First-principles data

Q: What does r2SCAN molecular dynamics give for one impact of a neutral 5 eV Cl atom on bare Si(100), with buckled dimers (p(2×2)) (incident along the normal, aimed at a point 0.1 Å from the highest Si atom, on a line that passes 0.10 Å from Si at the top and 1.82 Å from Si 1.4 Å below the top, slab at 0 K, depths below the host's highest atom, negative above it) (remark: one trajectory, not a mean)?
A: The PE gain (t = 1.3 fs) is -0.73 eV, the PE gain (t = 12.4 fs) is -1.30 eV, the PE gain (t = 22.8 fs) is -2.60 eV, the PE gain (t = 32.3 fs) is -2.89 eV, the PE gain (t = 38.6 fs) is 0.25 eV and the PE gain (t = 67.6 fs) is -0.08 eV.